Calculated properties

Within DFT (r2SCAN), perovskite NaSbO3 is found to have a mass density of 5.67 g/cc, a formation energy ΔE_cp relative to the most competing phases of 49 meV atom⁻¹ and an atomisation energy per atom of 4.17 eV atom⁻¹. When NaSbO3 (R-3) is measured, the density is 4.8 g/cm³ (powder, commercial grade, about 95% pure). hexagonal Gd2O2S [P-3m1] was studied in r2SCAN+rVV10, where its mass density equals 7.40 g/cc, its formation energy ΔE_cp relative to the most competing phases equals -126 meV atom⁻¹ and its atomisation energy per atom equals 6.95 eV atom⁻¹. As measured, Gd2O2S (P-3m1) has a density of 7.34 g/cm³. Ir3Ge [I4/mcm] was studied in DFT (r2SCAN), where its mass density equals 18.89 g/cc, its formation energy ΔE_cp relative to the most competing phases equals 71 meV atom⁻¹, its atomisation energy per atom equals 6.41 eV atom⁻¹ and its density of states at the Fermi energy equals 0.58 per eV per atom. LaPd2Ga2 [P4/nmm] was studied in DFT (r2SCAN), where its mass density equals 8.31 g/cc, its formation energy ΔE_cp relative to the most competing phases equals -13 meV atom⁻¹, its atomisation energy per atom equals 4.43 eV atom⁻¹ and its density of states at the Fermi energy equals 0.65 per eV per atom. Within DFT (r2SCAN), Gd5Ru2O12 [C2/m] is found to have a mass density of 7.59 g/cc, a formation energy ΔE_cp relative to the most competing phases of -27 meV atom⁻¹ and an atomisation energy per atom of 6.44 eV atom⁻¹. Within DFT (r2SCAN), Rh3SnB [Pm-3m] is found to have a mass density of 10.47 g/cc, a formation energy ΔE_cp relative to the most competing phases of 57 meV atom⁻¹, an atomisation energy per atom of 5.55 eV atom⁻¹ and a density of states at the Fermi energy of 0.30 per eV per atom. Within r2SCAN+rVV10, Mg2ZnSeS2 [Cmc21] is found to have a mass density of 3.16 g/cc, a formation energy ΔE_cp relative to the most competing phases of 53 meV atom⁻¹ and an atomisation energy per atom of 3.71 eV atom⁻¹. Within r2SCAN+rVV10, Bi24OsAs7S48 [P1] is found to have a mass density of 5.93 g/cc, a formation energy ΔE_cp relative to the most competing phases of 71 meV atom⁻¹ and an atomisation energy per atom of 3.31 eV atom⁻¹. Within DFT (r2SCAN), La3Ru2B2N3 [I4/mmm] is found to have a mass density of 7.60 g/cc, a formation energy ΔE_cp relative to the most competing phases of 12 meV atom⁻¹, an atomisation energy per atom of 6.25 eV atom⁻¹ and a density of states at the Fermi energy of 0.34 per eV per atom. Within DFT (r2SCAN), PbGaO2 [R-3m] is found to have a mass density of 9.09 g/cc, a formation energy ΔE_cp relative to the most competing phases of 152 meV atom⁻¹, an atomisation energy per atom of 4.30 eV atom⁻¹ and a density of states at the Fermi energy of 0.08 per eV per atom. Ca2P6O17 [P21] was studied in r2SCAN+rVV10, where its mass density equals 2.43 g/cc, its formation energy ΔE_cp relative to the most competing phases equals 8 meV atom⁻¹ and its atomisation energy per atom equals 5.56 eV atom⁻¹. Within r2SCAN+U, β-NiUO4 is found to have a mass density of 8.26 g/cc and a formation energy ΔE_cp relative to the most competing phases of 5 meV atom⁻¹. CaCrF6 [R-3] was studied in r2SCAN+U, where its mass density equals 2.99 g/cc and its formation energy ΔE_cp relative to the most competing phases equals -20 meV atom⁻¹. B4C [Cm] was studied in DFT (r2SCAN), where its mass density equals 2.54 g/cc, its formation energy ΔE_cp relative to the most competing phases equals -42 meV atom⁻¹ and its atomisation energy per atom equals 6.60 eV atom⁻¹. Measurements on B4C (R-3m) find a density of 2.51 g/cm³ (ceramic, sintered) and a cohesive energy of 3020 kJ/mol. Within DFT (r2SCAN), Th3Ni3Sn4 [I-43d] is found to have a mass density of 9.94 g/cc, a formation energy ΔE_cp relative to the most competing phases of 20 meV atom⁻¹, an atomisation energy per atom of 5.12 eV atom⁻¹ and a density of states at the Fermi energy of 1.08 per eV per atom. Within DFT (r2SCAN), Al16Ti7TcO40 [Fmm2] is found to have a mass density of 3.82 g/cc, a formation energy ΔE_cp relative to the most competing phases of 37 meV atom⁻¹ and an atomisation energy per atom of 6.48 eV atom⁻¹. Within r2SCAN+rVV10, Ag12Zn12PdIn11Se36 [Cm] is found to have a mass density of 5.67 g/cc, a formation energy ΔE_cp relative to the most competing phases of 40 meV atom⁻¹, an atomisation energy per atom of 3.18 eV atom⁻¹ and a density of states at the Fermi energy of 0.00 per eV per atom. Hf5Te4 [I4/m] was studied in r2SCAN+rVV10, where its mass density equals 10.86 g/cc, its formation energy ΔE_cp relative to the most competing phases equals 10 meV atom⁻¹, its atomisation energy per atom equals 5.57 eV atom⁻¹ and its density of states at the Fermi energy equals 0.57 per eV per atom. BaHf(BO3)2 [R-3c] was studied in DFT (r2SCAN), where its mass density equals 5.53 g/cc, its formation energy ΔE_cp relative to the most competing phases equals -35 meV atom⁻¹ and its atomisation energy per atom equals 6.99 eV atom⁻¹. Within DFT (r2SCAN), Na2CO3 [P63/mmc] is found to have a mass density of 2.44 g/cc, a formation energy ΔE_cp relative to the most competing phases of 27 meV atom⁻¹ and an atomisation energy per atom of 4.90 eV atom⁻¹. Experiment gives Na2CO3 (C2/m) a cohesive energy of 2809.5 kJ/mol (298 K). Experiment gives Na2CO3 (natrite, C2/m) a density of 2.54 g/cm³. Within DFT (r2SCAN), Dy2InGe2 [P4/mbm] is found to have a mass density of 8.63 g/cc, a formation energy ΔE_cp relative to the most competing phases of -1 meV atom⁻¹ and a density of states at the Fermi energy of 0.44 per eV per atom. Within DFT (r2SCAN), Sc7NbW12O48 [P1] is found to have a mass density of 4.48 g/cc, a formation energy ΔE_cp relative to the most competing phases of 30 meV atom⁻¹ and an atomisation energy per atom of 6.65 eV atom⁻¹. Within r2SCAN+U, NaFe(SeO3)2 [Pna21] is found to have a mass density of 4.00 g/cc and a formation energy ΔE_cp relative to the most competing phases of -30 meV atom⁻¹. Within DFT (r2SCAN), SrNi6Ge4 [P-6m2] is found to have a mass density of 7.92 g/cc, a formation energy ΔE_cp relative to the most competing phases of 57 meV atom⁻¹, an atomisation energy per atom of 4.44 eV atom⁻¹ and a density of states at the Fermi energy of 0.49 per eV per atom.